Computed values

HSE06 ΔSCF on r²SCAN geometries predicts that a nearest-neighbor Y(Zr)–Ga(Hf) pair in HZO (HfZrO₄) (Pc) (polar orthorhombic phase, Hf and Zr in alternate (001) planes, charge 0, atom: Y with 8 O at 2.17 to 3.00 Å, part of the defect) (remark: such values missed their lab check, which had only other elements) has an Y 3d BE shift referenced to the yttrium-on-hafnium defect with charge -1 of 0.30 eV.